formula; theory; remark; result
amorphous Fe69B17Co14; DFT (r2SCAN); a learned potential made the glass; "mass density 7.558 g/cm³; mean coordination number ⟨r⟩ 12.3; average bond length 2.485 Å; energy of formation 0.0349 eV per atom"
amorphous Sb7Te79S14; r2SCAN+rVV10; a learned potential made the glass; "mass density 5.458 g/cm³; elastic modulus (E) 18.9 GPa; mean coordination number ⟨r⟩ 2.30; average bond length 2.758 Å; energy of formation 0.0836 eV per atom"
amorphous B₂₈H₂₂N₃₁Si₁₉ (2.561 g/cm3); DFT (r2SCAN); a learned potential made the glass; static relative permittivity ε_r 11.2
amorphous B₅C₉₅ (at.%, 2.987 g/cm3); r2SCAN+rVV10; a learned potential made the glass; "elastic modulus (E) 648 GPa; mean coordination number ⟨r⟩ 3.65; average bond length 1.526 Å; energy of formation 0.566 eV per atom; pressure (−Tr(σ)/3) 7.8 GPa"